We ran HSE06 on a tin-for-calcium substitution in cubic CaF2 and found that its r_min(Sn–F), charge state q = +2 is 2.10 Å, its tin displacement from the lattice site in the +2 charge state is 0.00 Å, its r_min(Sn–F), charge state q = -2 is 2.44 Å, its tin displacement from the lattice site in the -2 charge state is 0.38 Å, its r_min(Sn–F), charge state q = -3 is 2.41 Å and its tin displacement from the lattice site in the -3 charge state is 0.84 Å.